r2SCAN+D3(BJ) predicts that C6H2F4O2 (space group P21/c) (+2% equibiaxial strain in (010)) (remark: doubtful) has a reciprocal of the direction-averaged inverse hole effective mass of 8.147 m_e.
HSE12s predicts that Zr2WTi2C5 (space group R-3m) (at 16 GPa) has an electronic DOS in a window of about ±0.4 eV centered on the Fermi energy of 0.164 states/eV per atom.
MGGAC gives YSb2O4Cl (space group P4/mmm) a me* of 0.29 m_e.
r²SCAN predicts that HfY3O (space group Pm-3m) has a calculated Eg of 0.00 eV.